[HISS] Al1 Zr2 in No. 140, using the Zr2Si cell parameters: lowest q = 0 optical phonon frequency ν_opt (minus sign if imaginary) = 136.0 cm^-1
[PBEsol] zinc tantalate in No. 136: lowest q = 0 optical phonon frequency ν_opt (minus sign if imaginary) = 33.80 cm^-1, relative permittivity εr (electronic contribution, averaged over directions) = 5.650, mean long-wavelength refractive index = 2.377, birefringence (ne − no) = 0.079
[MACE-MPA-0 (machine-learned potential)] B2 Ga1 Sb3 in No. 156: lowest q = 0 optical phonon frequency ν_opt (minus sign if imaginary) = 51.53 cm^-1
[rigid-ion Morse (force field)] Mg6 O8 Ti1 in No. 225, uniaxial [001] strain of +0.75%: lowest q = 0 optical phonon frequency ν_opt (minus sign if imaginary) = 154.3 cm^-1
[PBEsol] CdZn2Se3 in Imm2, at 2 GPa: lowest q = 0 optical phonon frequency ν_opt (minus sign if imaginary) = 46.06 cm^-1
[PBEsol] Sn2 Zn1 Zr1 in No. 123, using the ZrZnAl2 cell parameters: lowest q = 0 optical phonon frequency ν_opt (minus sign if imaginary) = 129.5 cm^-1
[PBEsol] Al1 B2 Ga1 N4 in No. 160, at 6 GPa: lowest q = 0 optical phonon frequency ν_opt (minus sign if imaginary) = 116.8 cm^-1, average κL at 300 K = 42.72 W m-1 K-1, lattice thermal conductivity perpendicular to the c axis at 300 K = 52.35 W m-1 K-1, orientation-averaged phonon thermal conductivity at 300 K for isotopically pure material = 44.77 W m-1 K-1
[PBEsol] K2NaIrH6 in Fm-3m, +1.6% biaxial strain in the (110) plane: lowest q = 0 optical phonon frequency ν_opt (minus sign if imaginary) = 110.9 cm^-1, relative permittivity εr (electronic contribution, averaged over directions) = 3.524, mean long-wavelength refractive index = 1.877